Simulation summary

Task: estimate the ωB97M-V//r2SCAN+rVV10 result for the reaction O-SbCl2* + H2O → O-SbCl(OH)* + HCl (co-reactant's ligand exchange; following O-H* + SbCl3 → O-SbCl2* + HCl; the grafted Sb is bonded to one O of the surface) on low-cristobalite SiO2(101) with 4.9 single silanol groups per square nanometre (lateral cell area of 1.63 nm²) (remark: not checked against measurements).
Answer: adsorption energy before reaction (negative if bound) -0.71 eV, reaction energy (from the separated reactants to the separated products) 0.44 eV, reaction energy (from the separated reactants to the separated products, at the best site found) 0.34 eV, reaction energy (from the separated reactants to the adsorbed products, before desorption) 0.12 eV and desorption energy of the gaseous product 0.32 eV